Crystal  Symmetry  Method  Result
CoTi7V16O32  I-42m  r2SCAN+U  calculated density 4.65 g/cm³; E_hull (compound itself excluded from the hull) 33 meV atom⁻¹; Fermi-level density of states 0.24 per eV per atom
ilmenite TiSnO3  -  DFT-r2SCAN  calculated density 4.43 g/cm³; E_hull (compound itself excluded from the hull) 11 meV atom⁻¹; crystal binding energy relative to isolated atoms 5.84 eV atom⁻¹